First-principles data

SmMgPt (P-62m), neutral Sm vacancy, Sm-rich by r2SCAN (remark: ends as Mg on Sm's site beside a vacancy of Mg) -> change in total magnetization ΔM (4f moments not counted) 0.0 μ_B